Calculated properties

Crystal, Symmetry, System, Theory, Remark, Result
ordered Ga0.5Al0.5N, #8, biaxially strained by +1% in the (100) plane, DFT-PBEsol, -, volume 11 Å³/atom
NiCoB, #46, -, DFT-r2SCAN, doubtful: it includes the strain energy of another functional's geometry, formation energy -0.2 eV/atom
GaScLa2O6, #225, -, MACE-MPA-0 (machine-learned potential), -, lowest optical phonon at the zone centre (negative if imaginary) -244.9 cm⁻¹
Al2NP, #156, -, DFT-r2SCAN, without LO-TO splitting, highest zone-center phonon frequency 665 cm-1
K2NiF4-type MnSr2O4, -, uniaxial strain ε = +1% along [110], DFT-PBEsol, doubtful, mean electron effective mass 0.38 m_e
cubic ZrPbO3, -, -, LAK, doubtful: it includes the strain energy of another functional's geometry, formation energy -2.8 eV/atom
ordered KTa0.5Nb0.5O3, #160, pressure: 4 GPa, revPBE, doubtful, hole mass (harmonic mean over directions) 1.491 m_e
WNbO4, #65, "uniaxial strain ∥ [100]: -2.4%, transverse dimensions constant", DFT-PBE, -, mean distance to the nearest neighbour 1.991 Å; shortest distance from Nb to its first shell of neighbours 2.046 Å; longest distance from Nb to its first shell of neighbours 2.050 Å
ordered In0.375Ga0.625N, #156, -, PET-OMAD-S+D3(BJ) (machine-learned potential), -, shear modulus (Hill average) 71.96 GPa; Young's modulus (Hill average) 188.1 GPa; elastic constant C11 261.6 GPa; elastic constant C12 114.4 GPa; elastic constant C13 95.91 GPa; elastic constant C33 329.1 GPa
Al2YLaO6, #123, biaxially strained by +1.5% in the (001) plane, PW91, -, volume 11 Å³/atom
ordered InTe0.25Se0.25S0.5, #160, under +3.38% shear between [1-100] and [0001], SevenNet-0+D3(BJ) (machine-learned potential), -, energy relative to the unstrained cell -0.020 meV/atom; shear stress 0.131 GPa
YPdBi, F-43m, on the lattice of YNiBi, DFT (LDA), -, shear modulus (Hill average) 61.36 GPa; Young's modulus (Hill average) 163.2 GPa; elastic constant C11 241.5 GPa; elastic constant C12 119.0 GPa; elastic constant C44 61.43 GPa